Calculated properties

At the r2SCAN+U and HSE06 level, V4Mo2O13 in P1 (remark: signs depend on the cell's orientation) shows a piezoelectric stress coefficient (e11) of 0.11 C/m², a piezoelectric stress coefficient (e12) of 0.10 C/m², a piezoelectric stress coefficient (e13) of 0.14 C/m², a piezoelectric stress coefficient (e14) of -0.03 C/m², a piezoelectric stress coefficient (e15) of 0.16 C/m² and a piezoelectric stress coefficient (e16) of -0.03 C/m².